First-principles data

Crystal & Symmetry & Theory & Result \\
\hline
ZnBe2N2 & P63mc & r²SCANh & computed band-gap energy 3.58 eV \\
tetragonal Nd2MoO6 & No. 142 & r²SCAN+rVV10 & crystallographic density Dx 6.29 g/cm^3; formation energy with respect to competing phases 5 meV atom⁻¹ \\